crystal; symmetry; case; theory; maximum PF/τ at 300 K [×10¹⁰ W/(m K² s)]; maximum PF/τ at 600 K [×10¹⁰ W/(m K² s)]; maximum PF/τ at 900 K [×10¹⁰ W/(m K² s)]
alpha-GeO8P2Sr; -; holes in the valence band; r2SCAN+SOC; 12; 25; 31
GeSn3Te4; R3m; holes in the valence band; HSE06+SOC; 21; 56; 90
HfMgN2; R-3m; holes in the valence band; HSE06+SOC; 15; 45; 77
cubic O3Y2; Ia-3; holes in the valence band; r2SCAN+SOC; 15; 17; 18